First-principles data

- hydroxylated monoclinic HfO2(-111), with 2.3 terminal OH and 2.3 bridging OH per nm², reaction O-H* + MoCl5 → O-MoCl4* + HCl at a full inhibitor layer of (dimethylamino)trimethylsilane (bound by SiMe3(NMe2) + H* → SiC3H9* + C2H7N; 3.1 per nm²), less one molecule per cell,, 1.31 nm² cell: optB88-vdW//r²SCAN+rVV10 (remark: not checked against measurements; the reference layer relaxed to a lower form) overall reaction energy, separated reactants to separated products -0.19 eV